Calculated properties

1. AsGeNb<sub>2</sub>Si<sub>2</sub> (space group P4mm): DFT-PBEsol crystal density 6.80 g cm⁻³, energy relative to the most stable decomposition products 28 meV per atom, density of states at the Fermi level 0.27 per eV per atom
2. D03 CoFe<sub>3</sub> (space group Fm-3m): DFT-r2SCAN crystal density 8.25 g cm⁻³, energy relative to the most stable decomposition products 17 meV per atom, cohesive energy of the solid 4.79 eV per atom, density of states at the Fermi level 0.32 per eV per atom
3. β-Cu<sub>3</sub>Sb: DFT-r2SCAN crystal density 8.84 g cm⁻³, energy relative to the most stable decomposition products 210 meV per atom, cohesive energy of the solid 3.35 eV per atom, density of states at the Fermi level 0.26 per eV per atom
4. Al<sub>6</sub>Ba<sub>2</sub>SnTe<sub>12</sub> (space group C2): DFT-r2SCAN crystal density 4.68 g cm⁻³, energy relative to the most stable decomposition products 17 meV per atom, cohesive energy of the solid 3.54 eV per atom
5. hexagonal B<sub>2</sub>Ti: DFT-r2SCAN crystal density 4.52 g cm⁻³, energy relative to the most stable decomposition products -259 meV per atom, cohesive energy of the solid 6.79 eV per atom, density of states at the Fermi level 0.12 per eV per atom [lab value: density 4.5 g/cm³ (whisker), cohesive energy 1860 kJ/mol]
6. As<sub>2</sub>Ge<sub>3</sub>HgSi<sub>4</sub> (space group C2): r2SCAN+rVV10 crystal density 5.09 g cm⁻³, energy relative to the most stable decomposition products 96 meV per atom, cohesive energy of the solid 3.78 eV per atom
7. NdO<sub>3</sub>Sm (space group R-3): HSE06+D3 crystal density 7.21 g cm⁻³, energy relative to the most stable decomposition products 50 meV per atom
8. CaIn<sub>4</sub>Pb<sub>4</sub> (space group I4/mmm): DFT-r2SCAN crystal density 8.44 g cm⁻³, energy relative to the most stable decomposition products 77 meV per atom, cohesive energy of the solid 2.67 eV per atom, density of states at the Fermi level 0.47 per eV per atom
9. BeO (space group P6<sub>3</sub>mc): DFT-r2SCAN crystal density 3.02 g cm⁻³, energy relative to the most stable decomposition products -2956 meV per atom, cohesive energy of the solid 6.27 eV per atom [lab value: BeO (alpha, hexagonal, P63mc): density 3 g/cm³; BeO (hexagonal, P63mc): cohesive energy 6.07 eV per atom (atomization enthalpy at 298 K, thermochemical cycle)]
10. ordered Ba<sub>0.5</sub>Sr<sub>1.5</sub>ScGaO<sub>5</sub> (space group P1): DFT-r2SCAN crystal density 5.03 g cm⁻³, energy relative to the most stable decomposition products 8 meV per atom, cohesive energy of the solid 5.81 eV per atom
11. Mn<sub>3</sub>O<sub>8</sub>Ti (space group Pm): r2SCAN+U crystal density 4.55 g cm⁻³, energy relative to the most stable decomposition products 29 meV per atom
12. AgScTe<sub>3</sub>Zn (space group R3m): DFT-r2SCAN crystal density 5.72 g cm⁻³, energy relative to the most stable decomposition products 27 meV per atom, cohesive energy of the solid 3.32 eV per atom